First-principles data

crystal & space group & method & remark & result \\
\hline
Ir9HgSn8Bi2 & R-3m & r2SCAN meta-GGA & - & formation energy -0.18 eV/atom \\
NdYB2N4 & R32 & r2SCAN meta-GGA & 4f moments left out & magnetic moment 0.00 μB/atom \\